Calculated properties

[r2SCAN+rVV10] (10-10) 180° domain boundary of R3c LiTaO3, X wall, -1% biaxial strain perpendicular to the polar axis (remark: not checked against measurements): ΔP across the domain wall = 126.5 μC cm⁻², excess length normal to the domain wall = 1 pm, largest Bloch-like polar displacement in the wall = 0.000 Å
[r2SCAN+rVV10] 180° DW on (100) in o-Hf0.5Zr0.5O2 (Pca21), with the tetragonal pattern kept and the polar layers in register, cations ordered in planes that alternate along c, at -2% biaxial strain across the polar axis (remark: not checked against measurements): polarization change across the domain wall, O staying in its cation tetrahedron = 120.7 μC cm⁻², excess length normal to the domain wall = 0 pm
[r2SCAN+rVV10] the 180° domain wall on (100) in polar orthorhombic (Pca21) Zr0.75Hf0.25O2, with the tetragonal pattern kept and the polar layers shifted by half a cell, cations ordered with one Hf in each 12-atom cell (remark: not checked against measurements): polarization change across the domain wall, O staying in its cation tetrahedron = 107.8 μC cm⁻², excess length normal to the domain wall = 10 pm
[DFT-r2SCAN] 180° DW on (010) in o-HfO2 (Pca21), wall model: tetragonal pattern reversed, polar layers in register (local Pbca symmetry), ε_biaxial = -2% across the polar axis (remark: not checked against measurements): change in P across the wall, with O moving through the cation plane = 135.4 μC cm⁻²